{"formula": "orthorhombic MgLaScIn", "sg": "No. 44", "xc": "HSE06 hybrid DFT", "calculated E_gap [eV]": 0.00}